1. hydroxylated α-Al2O3(0001), with 15.3 bridging OH per nm², O atom (in C2H6AlO3; bonded to H, O and Al; donating an H bond to O) of the adsorbed product of the step O-AlMe2* + O3 → O-AlMe(CH2-OOOH)* (earlier: AlMe3 monomer binds at O-H and loses Me as CH4), coverage 0.73 per nm²: r2SCAN on r2SCAN+rVV10 geometries (remark: the product may have lower forms) Bader charge of O (ground state) -0.77 e, Bader charge of O (with the core hole, counting its charge) -0.50 e, adsorbate's gain of Bader electrons with the core hole (which overstates the charge transfer) 0.15
2. α-quartz SiO2(0001) with 9.7 geminal silanols per nm², surface O atom (bonded to Si; accepting an H bond from N, accepting an H bond from O; 0.1 Å below the adsorbate-free surface's top heavy atom) beside reacted Sn(NMe2)4 (turned into C8H26N4Sn (with H2 from the slab, on O)), coverage 0.70 per nm²: r2SCAN on r2SCAN+rVV10 geometries (remark: other products may be lower) Bader charge of O (ground state) -1.52 e, Bader charge of O (with the core hole, counting its charge) -0.85 e
3. clean m-ZrO2(-111), O atom (bonded to C, and to Zr of the surface) of intact adsorbed acetic acid, areal coverage of 0.75 per square nanometer: r2SCAN on r2SCAN+rVV10 geometries (remark: at best metastable, as a reacted form is lower) Bader charge of O (ground state) -1.26 e, Bader charge of O (with the core hole, counting its charge) -0.72 e, adsorbate's gain of Bader electrons with the core hole (which overstates the charge transfer) 0.32
4. m-hafnium oxide, H_i-N_i associate, net charge +2 e: r2SCAN meta-GGA Bader charge of O (mean over 2 atoms 2.9 Å from the defect's centre) -1.35 e, Bader charge of Hf (mean over 2 atoms 3.0 Å from the defect's centre) 2.65 e, Bader charge of Hf (one atom 3.2 Å from the defect's centre) 2.65 e, Bader charge of O (one atom 3.3 Å from the defect's centre) -1.35 e, Bader charge of O (one atom 3.4 Å from the defect's centre) -1.35 e, Bader charge of Hf (one atom 3.8 Å from the defect's centre) 2.65 e
5. rutile germanium dioxide (P4_2/mnm), point defect Si_Ge, charge 0, atom: O with 1 Si at 1.85 Å and 2 Ge at 1.90 Å, 1.8 Å from the defect: r2SCAN meta-GGA Bader charge of O (ground state) -1.39 e, change in the Bader charge of O (from the perfect crystal) -0.10 e
6. C-type (bixbyite) Y2O3(111) without adsorbates, O atom (in ClMoO2; bonded to Mo) of reacted MoO2Cl2 (split into ClMoO2 (on O and Y) and Cl (on Y)), areal coverage of 0.52 per square nanometer: r2SCAN on r2SCAN+rVV10 geometries (remark: other products may be lower) Bader charge of O (ground state) -0.77 e, Bader charge of O (with the core hole, counting its charge) -0.50 e, adsorbate's gain of Bader electrons with the core hole (which overstates the charge transfer) 0.44
7. bare, unpassivated amorphous InGaZnO4, O atom (bonded to C; one of 5 alike) of intact adsorbed dicobalt hexacarbonyl tert-butylacetylene, areal coverage of 0.86 per square nanometer: r2SCAN on r2SCAN+rVV10 geometries (remark: one small patch, and a learned potential made the glass; less sure, as electrons probably drifted into a level that the hole pulls down) Bader charge of O (with the core hole, counting its charge) -0.68 e, adsorbate's gain of Bader electrons with the core hole (which overstates the charge transfer) 0.09
8. clean (110) surface of molybdenum, O atom (bonded to Mo, and to 3 Mo of the surface) of intact adsorbed MoO2Cl2, areal coverage of 0.89 per square nanometer: r2SCAN on r2SCAN+rVV10 geometries (remark: partly dissociated, with a bond stretched by over 18%; at best metastable, as a reacted form is lower) Bader charge of O (ground state) -1.15 e, Bader charge of O (with the core hole, counting its charge) -0.80 e, adsorbate's gain of Bader electrons with the core hole (which overstates the charge transfer) 0.76
9. clean NiSi(010) surface (indexed in Pnma with b as the shortest axis), O atom (bonded to Si and 2 Ni of the surface) of reacted O3 (split into O (on Si) and 2 × O (on Ni and Si)), areal coverage of 0.89 per square nanometer: r2SCAN on r2SCAN+rVV10 geometries (remark: the thin slab distorts; the surface is metastable, as it has a lower form; other products may be lower) Bader charge of O (ground state) -1.37 e, Bader charge of O (with the core hole, counting its charge) -0.88 e, adsorbate's gain of Bader electrons with the core hole (which overstates the charge transfer) 0.53